Simulation summary

At the r2SCAN level, 2H delafossite copper indium oxide (+1.2% [112̄0]/[0001] shear strain) shows a strain energy Es of 0.111 meV/atom and a shear stress of 0.225 GPa.
At the LDA level, Rb₂CsScF₆ (space group I4/m) (+2.4% (110) biaxial strain) shows a strain energy Es of 5.036 meV/atom and a mean biaxial stress (tension positive) of 1.729 GPa.